gaseous FeCp(SiH3)(CO)2, name: dicarbonyl(cyclopentadienyl)(silyl)iron / binary-encounter-Bethe (BEB) theory on Hartree-Fock orbitals with an ωB97M-V threshold (remark: not checked against measurements) / 8 eV total electron ionisation (EI) cross-section: 0.00191 Å² / 10 eV total electron ionisation (EI) cross-section: 0.285 Å²